Calculated properties

Compound & Space group & Case & Functional & Remark & Result \\
\hline
monoclinic hafnium dioxide & P2$_{1}$/c, no. 14 & tungsten–hydrogen defect pair (W$_\text{Hf}$–H$_\text{i}$), net magnetization 0 μB (q = +3), 1 μB (q = +2) & HSE06 + one-dimensional multiphonon theory & the pair isn't bound at some charges; from an extrapolated curve; other routes probably dominate; such values missed their lab check badly, and real capture can be far faster & electron capture cross section by direct multiphonon emission at room temperature for the defect in charge state +3 2.6e-23 cm²; electron capture cross section by direct multiphonon emission at 150 K for the defect in charge state +3 5.1e-24 cm²; electron capture cross section by direct multiphonon emission at 450 K for the defect in charge state +3 3e-22 cm²; nonradiative electron capture coefficient at room temperature, direct multiphonon emission, for a center initially in charge state +3 2.4e-16 cm³/s; activation energy of the electron capture cross-section near 300 K, charge state +3 0.12 eV \\
NbAl$_{3}$ (niobium trialuminide) & I4/mmm, no. 139 & manganese atom occupying a niobium lattice site (MnNb), chemical potentials bounded by the elemental phases or spontaneous vacancy formation, competing compounds not considered & optB86b-vdW on r2SCAN geometries & not checked against measurements & Mn impurity formation energy in the Nb-rich limit, referenced to bulk Mn 1.24 eV; Mn impurity formation energy in the Al-rich limit, referenced to bulk Mn -0.44 eV \\
dimerized Ge(100)-(2×1) with one terminal Ge-Br bond per dimer atom & - & etch step (*Ge)2(*GeBr)GeBr + HF(g) → (*Ge)2(*GeBr)GeF + HBr(g) (HF replacing Br), 1.28 nm² supercell & r2SCAN+rVV10 & this method missed its lab check on barriers & intrinsic activation barrier (referenced to the adsorbed reactants) 1.18 eV; energy of the transition state with respect to the infinitely separated reactants 0.87 eV; reverse barrier from the adsorbed products 0.59 eV; overall activation energy (maximum energy rise from any state to any later state, desorption included) 1.18 eV \\
SiHI$_{2}$ adsorbed on the silicon-terminated (112) face of tetragonal WSi$_{2}$ already covered with 5.6 iodine atoms per square nanometer & - & 1.24 nm² surface supercell & r2SCAN+rVV10//rev-vdW-DF2 & the same calculation in rev-vdW-DF2 missed its lab check on clean surfaces; the surface itself rearranges; the layer rearranges into a higher form than its reference, and a lower one may exist; an adsorbed state may be short-lived; the layer has a lower arrangement that the search missed; may include a further rebuilding of the surface & adsorption energy relative to that on the clean surface (positive = destabilized) 1.43 eV \\
rhombohedral barium titanium oxide & - & selenium atom occupying an oxygen lattice site (SeO) & DD-RSH-CAM & - & nearest-neighbour Se–O distance, charge state +4 1.75 Å; off-centre displacement of the Se atom at charge +4 1.06 Å; nearest-neighbour Se–O distance, charge state +2 1.84 Å; off-centre displacement of the Se atom at charge +2 0.27 Å; nearest-neighbour Se–Ti distance, charge state 0 2.35 Å; off-centre displacement of the Se atom at charge 0 0.08 Å \\
gaseous NiH2 & - & name: nickel dihydride & binary-encounter-Bethe (BEB) theory on G0W0 levels//ωB97X-D3(BJ) & not checked against measurements; a ground state's spin is unsure & total electron-impact ionization cross section at the peak 4.45 Å²; energy of the electron-impact ionisation cross-section maximum 101 eV \\
hydroxylated α-cristobalite SiO$_{2}$(101) (single silanols, 4.9 OH/nm²) & - & band of the O-H stretch of weakly hydrogen-bonded OH bonded to Si (one mode per cell) at the reacting site before the step O-SiMe3* + GaMe3 → O-GaMe2* + SiMe4 (earlier: SiMe3(NMe2) binds at O-H and loses NMe2 as HNMe2), 1.6 nm² supercell & r2SCAN+rVV10 & not checked against measurements & I$_{IR}$ per cell (E ⊥ surface) 1.7 km/mol \\
MoP (molybdenum monophosphide) & P$\bar{6}$m2, no. 187 & bismuth diffusion via vacancies, substituting for Mo, as a complex with a vacant Mo site & optB86b-vdW on r2SCAN geometries & not checked against measurements; a structure wasn't relaxed in its final electronic state & solute–vacancy binding energy (positive = attractive) 0.47 eV \\